First-principles data

compound	space group	case	functional	mean outward shift of the defect site's first shell of neighbours [Å]	largest shift of a host atom [Å]
SnY8Sb3Te4	R-3m, no. 166	Vac_{Sb}^{0} center, periodic cell with 32 atoms	r²SCAN	-0.030	0.069
Ni6PtMn5	Pmmm, no. 47	Vac_{Ni}^{0} center (next to 8 Mn and 4 Ni), periodic cell with 24 atoms	PBEsol	-0.024	0.099